- gas-phase abstraction by NH2 from Ru(C4H6)(PhEt) giving Ru(cyclo[C(CH2CH2)CHCHCHCHCH])(CH2CHCHCH2) and NH3, PhEt: ethylbenzene: ωB97X-D3(BJ) Ru Hirshfeld charge (first product) 0.32 e, r_N–H (new bond in product 2) 1.01 Å, Mayer bond order of the new N-H bond in the second product 1.00, Hirshfeld partial charge q(N) in the second product -0.33 e